First-principles data

titanium(IV) sulfide [R3m, rhombohedral]
functional: HSE06+D3(BJ)
calculated smallest direct gap: 1.557 eV

Cd2Si2AsP3 [C2]
functional: HSE06 hybrid DFT
calculated band gap: 1.92 eV

Co2MgTa [P4/mmm, tetragonal], +1.6% biaxial strain in the (001) plane
functional: MS-B86bl
density of states within about 0.2 eV of the Fermi level: 0.539 states/eV per atom
mean Fermi velocity: 3.675 10⁵ m/s
spin polarisation near the Fermi level: 28.92 %
largest spin moment on one atom: 0.973 μB

HfPd2Mn [I4/mmm]
functional: PBEsol+SOC
net magnetic moment: 0.90 μB per atom